* amorphous SiO2 surface bearing 4.1 OH groups per nm², (benzene)(1,3-cyclohexadiene)ruthenium adsorbed on a full inhibitor layer of bis(dimethylamino)dimethylsilane (bound by SiMe2(NMe2)2 + H* → SiC4H12N* + C2H7N; 2.1 per nm²), 1.45 nm² supercell: ωB97M-V//r²SCAN+rVV10 (remark: not checked against measurements; one patch of a glass that a learned potential made; the slab has a lower form) E_ads of the molecule (negative = bound) -0.94 eV
* W (110), bare, Mo(C6H6)2 adsorbed on a full inhibitor layer of acetic acid (bound by AcOH → C2H3O2* + ½ H2; 7.4 per nm²), 1.48 nm² supercell: optB88-vdW//r²SCAN+rVV10 (remark: not checked against measurements; a structure isn't fully relaxed) E_ads of the molecule (negative = bound) -0.53 eV
* amorphous Si3N4 with 4.3×10¹⁴ cm⁻² NH2 and 4.3×10¹⁴ cm⁻² NH, MoCl5 adsorbed on a full inhibitor layer of HCOOH (bound by HCOOH + NH2* → CHO2* + NH3; 4.3 per nm²), 1.16 nm² supercell: rev-vdW-DF2//r²SCAN+rVV10 (remark: not checked against measurements; one patch of a glass that a learned potential made; the slab has a lower form) E_ads of the molecule (negative = bound) -0.92 eV
* Ru (0001), bare, bis(cyclopentadienyl)nickel adsorbed, 1.01 nm² supercell: RPBE//r²SCAN+rVV10 (remark: not checked against measurements; crowded by its periodic images; the adsorbed molecule has a nearly broken bond) E_ads of the molecule (negative = bound) -0.92 eV